First-principles data

According to r2SCAN+rVV10, Na2TlBiI6 [R3] has a V/N of 40.7 Å³/atom. According to r²SCAN, tetragonal AuIn4Ti5 [P4/mmm] has a N(EF) of 0.58 per eV per atom. At the HSE06 level, trigonal BaFeO6Rh [P312] shows a magnitude of the largest Fe magnetic moment within atomic spheres of 2.70 μ_B, a magnitude of the largest Rh magnetic moment within atomic spheres of 0.94 μ_B and a magnitude of the largest O magnetic moment within atomic spheres of 0.11 μ_B. According to r2SCAN+rVV10, monoclinic ClLa4P2Se [P2/m] has a (ρλ)_max (worst transport axis) of 35.5 ×10⁻¹⁶ Ω m².